Calculated properties

Formula, Space group, Method, Result
CsN2H5, "Pnma, orthorhombic", r2SCAN meta-GGA, K/G 2.20; longitudinal wave speed c_L 2.79 km s⁻¹; transverse acoustic velocity 1.48 km s⁻¹; Debye sound velocity v_D 1.66 km s⁻¹; Debye temperature θ_D 217 K; minimal lattice thermal conductivity (k_min) 0.62 W/(m K)
Bi3Al2Rb3, "Cmcm, orthorhombic", r²SCAN+rVV10, Bader volume averaged over Rb sites 32.9 Å³; Bader volume averaged over Al sites 14.3 Å³; Bader volume averaged over Bi sites 60.9 Å³
CoSnF6, R-3, r²SCAN+U, dE_g/dP -8.7 meV/GPa; computed V(dE_g/dV) 0.18 eV; computed slope of the minimum direct gap vs. ln(V/V_0) 0.43 eV; slope of ln(magnetic moment) vs. ln(volume) -0.01; K 21.2 GPa
KHC2O4 (potassium binoxalate), "P21/c, monoclinic", r²SCAN+rVV10, "m_e* (DOS) 2.4 m₀; N_c at 300 K 9.4e+19 per cm³; energy separation to the next conduction band 0.00 eV; hole mass 2.9 m₀; m*_DOS,h 8.1 m₀; hole effective density of states (Nv) at 300 K 5.8e+20 per cm³"
Ta2BaF12, "P1, triclinic", r2SCAN meta-GGA, single-crystal elastic constant C45 -2.5 GPa; single-crystal elastic constant C46 0.3 GPa; single-crystal elastic constant C56 -0.3 GPa
Rh3InAl2, P4/mmm, r2SCAN meta-GGA, average interband dielectric loss factor ε″ over the 800–2500 nm band 22
WMnCo2, P4/mmm, r2SCAN meta-GGA, Co-site V_zz 0.64 ×10²¹ V/m²; asymmetry parameter of the electric field gradient at Co 0.12; magnitude of C_Q(Co) 6.51 MHz; highest-frequency Co NQR line 1.39 MHz
InSbSe2, "R-3m, rhombohedral", r²SCAN+rVV10, single-crystal elastic constant C11 85.3 GPa; single-crystal elastic constant C12 25.1 GPa; single-crystal elastic constant C13 34.9 GPa; single-crystal elastic constant C33 50.7 GPa; single-crystal elastic constant C44 41.5 GPa; single-crystal elastic constant C14 21.7 GPa
ordered Ta0.5Nb0.5, "Pm-3m, cubic", r2SCAN meta-GGA, density of states at the Fermi energy 1.33 per eV per atom
CrAg2RbCl8, "P-1, triclinic", r²SCAN+U+rVV10, formation energy relative to the convex hull 55 meV per atom; calculated density 3.42 g/cc
In2Pt9Ti, "P4/mmm, tetragonal", r2SCAN meta-GGA, resistivity–mean free path product along the worst axis 20.2 ×10⁻¹⁶ Ω m²
Cr2YBa2F11, "P32, trigonal", r²SCAN+U, Bader volume averaged over Ba sites 23.3 Å³; Bader volume averaged over Y sites 12.1 Å³; Bader volume averaged over Cr sites 11.1 Å³; Bader volume averaged over F sites 14.0 Å³